DFT results

rev-vdW-DF2 gives an ordered monolayer of the carboxylic acid C13H23F3O2 (R-COOH → RCOO* + H*, R = 12,12,12-trifluorododecyl, H* on a surface anion) on bare GaN(10-10) surface (3.04 molecules per nm², 1 per cell) (remark: this kind of calculation missed its lab check) a ML thickness (top atom of uncoated substrate to top atom of film, leaving out H) of 12.0 Å.

PBEsol on rescaled r2SCAN geometries predicts that a free-standing 0.7 nm thick (110) film of Nb (Im-3m) (3 atomic layers, with 6.4 H atoms/nm² adsorbed in an ordered layer on the top face, 300 K, current along [001]) (remark: not checked against measurements) has a ballistic conductance per unit width of 12.6 G₀/nm, an area-normalized ballistic conductance of 1.41 ×10¹⁵ S/m², a ballistic conductance per unit area normalised by its bulk value of 0.712, a CRTA conductivity divided by the bulk value at identical τ of 0.643 and a ballistic conductance ratio G/G_clean (same crystallographic direction) of 0.771.

transition-state theory on PBEsol predicts that a Zr monomer at a close-packed step on V(110) (remark: the same calculation in r2SCAN+rVV10 missed its lab check on barriers) has a terrace site-to-site jump frequency per path at 25 °C of 3.3e+10 s⁻¹ and a terrace site-to-site jump frequency per path at 100 °C of 7.6e+10 s⁻¹.

DD-PBE0 on HSE06 geometries gives Os on Ti's site in rutile TiO2 (P42/mnm) (charge 0, spin 1, about D2h symmetry, nucleus: Os with 6 O at 1.95 to 2.01 Å, part of the defect and with the most spin) a local spin population from Voronoi analysis of 1.371 electrons.